AuCu3-type YIn3 in Pm-3m, neutral Y vacancy, 32-atom cell, In-rich
functional: DFT (PBE)
remark: doubtful
defect formation energy: 0.6 eV

zircon-type hafnium(IV) silicate, neutral hafnium vacancy, 36-atom cell, from the pure elements
functional: PET-OMat-S (machine-learned potential)
defect formation energy: 17.9 eV

rutile titanium(IV) oxide, neutral titanium vacancy, 24-atom cell, O-rich
functional: MACE-MPA-0+D3(BJ) (machine-learned potential)
defect formation energy: 5.2 eV

Ge3 Si2 Sn1 in P3m1, neutral tin vacancy, 24-atom cell, from the pure elements
functional: DFT-LDA
remark: doubtful: it includes the strain energy of another functional's geometry
defect formation energy: 2.1 eV

Al1 Ga1 O3 in R-3, neutral gallium antisite on the aluminum site, 40-atom cell, from the pure elements
functional: SevenNet-l3i5+D3(BJ) (machine-learned potential)
defect formation energy: 3.1 eV

SnPtSe4, neutral Sn vacancy in a sheet, under -2% of biaxial strain in its plane, 36-atom cell, from the pure elements
functional: DFT-LDA
remark: doubtful: it includes the strain energy of another functional's geometry
defect formation energy: 4.3 eV

GeSi2C2Sn in P3m1, neutral Si vacancy (4-fold site), 24-atom cell, from the pure elements
functional: PET-OMAD-S (machine-learned potential)
defect formation energy: 1.5 eV

Hf1 Ni2 Sn2 Zr1 in R3m, neutral zirconium antisite on the nickel site (next to 1 Hf, 4 Sn and 3 Zr), 24-atom cell, from the pure elements
functional: DFT (PBE)
remark: doubtful: it includes the strain energy of another functional's geometry
defect formation energy: 7.2 eV

ordered Mg0.6Zn0.4O in R-3m, neutral magnesium vacancy (site 2 of 2), 40-atom cell, from the pure elements
functional: DFT (PBEsol)
defect formation energy: 7.8 eV

Cs2AgInBr3Cl3 in Fmm2, neutral In interstitial, 30-atom cell, from the pure elements
functional: DFT (r2SCAN)
defect formation energy: 1.6 eV

Pt3CuAl4 in R3, neutral Cu vacancy, 32-atom cell, from the pure elements
functional: DFT (PBEsol)
defect formation energy: 0.3 eV

AgTaS3 in Cmcm, neutral Ag vacancy, 30-atom cell, from the pure elements
functional: DFT (r2SCAN)
remark: doubtful: it includes the strain energy of another functional's geometry
defect formation energy: 0.6 eV

demicheleite-(Cl) (BiSCl) in Pnma, neutral S-on-Cl antisite, 24-atom cell, from the pure elements
functional: SevenNet-0+D3(BJ) (machine-learned potential)
defect formation energy: 1.6 eV

Ag1 Li2 Sn1 in Fm-3m, neutral silver antisite on the tin site, 32-atom cell, from the pure elements
functional: DFT (PBEsol)
defect formation energy: 0.4 eV

La1 Nb2 O8 Y1 in C2, neutral oxygen vacancy (site 1 of 4), 24-atom cell, from the pure elements
functional: SevenNet-0 (machine-learned potential)
defect formation energy: 6.0 eV

yttrium indate in R32, neutral indium vacancy, 30-atom cell, from the pure elements
functional: WC
remark: doubtful: it includes the strain energy of another functional's geometry
defect formation energy: 8.6 eV

Sr2TiNbO6 in P4/mmm, neutral O vacancy (next to 2 Ti), 30-atom cell, from the pure elements
functional: r2SCAN+D3(BJ)-ATM
remark: doubtful: it includes the strain energy of another functional's geometry
defect formation energy: 6.6 eV

Cd2 Mg2 Te5 Zn1 in Cm, neutral cadmium vacancy (site 1 of 2), 30-atom cell, from the pure elements
functional: PET-OMat-S (machine-learned potential)
defect formation energy: 2.6 eV

GaAlPSb in Pmm2, neutral Ga-on-Al antisite, 32-atom cell, from the pure elements
functional: PET-OMat-S (machine-learned potential)
defect formation energy: 0.2 eV

C3 Nb1 Ta2 in P-3m1, neutral niobium vacancy, 24-atom cell, from the pure elements
functional: DFT (r2SCAN)
remark: doubtful: it includes the strain energy of another functional's geometry
defect formation energy: 3.9 eV

Ge1 Pd1 Pt5 Si5 in P4mm, neutral platinum vacancy (site 5 of 5), 48-atom cell, from the pure elements
functional: PET-MAD-S 1.6 (machine-learned potential)
defect formation energy: 1.7 eV

zircon-type lutetium orthoarsenate, neutral arsenic vacancy, 48-atom cell, from the pure elements
functional: DFT (r2SCAN)
defect formation energy: 9.6 eV

Hf2 N3 Zr2 in R3m, neutral nitrogen vacancy (next to 3 Hf and 3 Zr), 28-atom cell, from the pure elements
functional: PET-OMAD-S (machine-learned potential)
defect formation energy: 3.3 eV

S4 Se2 Sn2 Ti1 in P-3m1, neutral titanium vacancy, 36-atom cell, from the pure elements
functional: PET-OMat-S+D3(BJ) (machine-learned potential)
defect formation energy: 7.2 eV

S1 Se1 W1 in P-6m2, neutral tungsten vacancy (next to 6 S), 24-atom cell, from the pure elements
functional: DFT-LDA
remark: doubtful: it includes the strain energy of another functional's geometry
defect formation energy: 6.5 eV

Cd2HgSeTe2 in P3m1, neutral Hg-on-Se antisite, 24-atom cell, from the pure elements
functional: SCAN
remark: doubtful: it includes the strain energy of another functional's geometry
defect formation energy: 2.7 eV

ordered GaP0.25As0.75 in Amm2, neutral phosphorus interstitial, 32-atom cell, from the pure elements
functional: MACE-MPA-0 (machine-learned potential)
defect formation energy: 2.4 eV

A15 Mo3Ga in Pm-3n, neutral Mo vacancy, 32-atom cell, Mo-rich
functional: DFT-LDA
remark: doubtful: it includes the strain energy of another functional's geometry
defect formation energy: 3.5 eV

rock-salt PbTe in Fm-3m, neutral Te interstitial, 32-atom cell, Te-rich
functional: DFT (PBEsol)
defect formation energy: 2.5 eV

antimony selenide bromide in Pnma, neutral selenium antisite on the bromine site, 24-atom cell, from the pure elements
functional: PET-OMat-S+D3(BJ) (machine-learned potential)
defect formation energy: 1.6 eV

Si4 Ta1 Ti1 in F222, neutral silicon vacancy (10-fold site), 36-atom cell, from the pure elements
functional: r2SCAN+SOC
remark: doubtful: it includes the strain energy of another functional's geometry
defect formation energy: 2.1 eV

Co1 Ni1 Si3 V1 in R3m, neutral silicon antisite on the cobalt site (next to 7 Si and 1 V), 36-atom cell, from the pure elements
functional: DFT (r2SCAN)
defect formation energy: 2.7 eV